First-principles data

compound, space group, system, theory, remark, result
wurtzite gallium(III) nitride, #186, "pair made of a H interstitial and N-site P (H_{i}–P_{N}), global-minimum configuration found for each charge state", DD-r2SCAN, not checked against measurements, "(-/+) thermodynamic transition level above the valence band edge 2.87 eV; pressure coefficient of the (+1/-1) transition level relative to the valence band maximum -6 meV/GPa; shift per unit pressure of the (+1/-1) trap depth measured from the conduction band edge, E_C − E_T 44 meV/GPa"
Al7 In1 N8, #8, "B interstitial (B_{i}), alloy with an ordered atomic arrangement", r2SCAN with HSE06 band edges, a lower state may be missing; the host's gap may be too narrow, (+/2+) thermodynamic transition level above the valence band edge 2.93 eV; (+/2+) thermodynamic transition level below the conduction band edge 1.60 eV; (0/+) thermodynamic transition level above the valence band edge 3.75 eV; (0/+) thermodynamic transition level below the conduction band edge 0.78 eV; (-/0) thermodynamic transition level above the valence band edge 4.23 eV; (-/0) thermodynamic transition level below the conduction band edge 0.30 eV
zinc-blende carborundum, -, "Si-site Fe (Fe_{Si}), global-minimum configuration found for each charge state", DFT (r2SCAN), the spin is unsure; not checked against measurements, "(0/+) thermodynamic transition level above the valence band edge 0.66 eV; pressure coefficient of the (+1/0) transition level relative to the valence band maximum 16 meV/GPa; shift per unit pressure of the (+1/0) trap depth measured from the conduction band edge, E_C − E_T -19 meV/GPa"
MgO, Fm-3m, "vacancy of Mg next to a vacancy of O, in its lowest form at each charge", DFT (r2SCAN), not checked against measurements, "(-/0) thermodynamic transition level above the valence band edge 3.00 eV; pressure coefficient of the (0/-1) transition level relative to the valence band maximum -4 meV/GPa; shift per unit pressure of the (0/-1) trap depth measured from the conduction band edge, E_C − E_T 66 meV/GPa"
monoclinic ZrO2, P21/c, "vacancy of Zr, net spin 0 μB at charge 0 and 1 μB at charge -1", HISS, this method missed its lab check, (-/0) thermodynamic transition level above the valence band edge 2.50 eV; (-/0) thermodynamic transition level below the conduction band edge 3.63 eV
zinc-blende ZnSe, F-43m, Sn on Se's site, hybrid DFT (HSE06), the host's gap may be too narrow, (-/0) thermodynamic transition level above the valence band edge 1.76 eV; (-/0) thermodynamic transition level below the conduction band edge 0.66 eV
O2 on S's site in free-standing monolayer 1T-ZrS2, -, -, dielectric-dependent range-separated hybrid r2SCAN, the defect holds the carrier little better than the perfect sheet does; the same atoms are lower as another defect; such values missed their lab check, (0/2+) thermodynamic transition level above the valence band edge 0.40 eV; (0/2+) thermodynamic transition level below the conduction band edge 2.46 eV; vacuum-referenced (+2/0) charge transition level -7.11 eV
h-boron nitride, -, O interstitial (O_{i}), hybrid DFT (HSE06), a lower state may be missing; a charge may not be stable; the host's gap may be too narrow; this method missed its lab check, (-/0) thermodynamic transition level above the valence band edge 2.59 eV; (-/0) thermodynamic transition level below the conduction band edge 2.92 eV; (2-/-) thermodynamic transition level above the valence band edge 2.68 eV; (2-/-) thermodynamic transition level below the conduction band edge 2.83 eV